{"compound": "Y6SbAs3Se2", "space_group": "C2, monoclinic", "method": "revTPSS", "remark": "doubtful: it includes the strain energy of another functional's geometry", "energy of mixing from Y3Sb2Se and Y3As2Se in the Immm structure [meV/atom]": 10.12}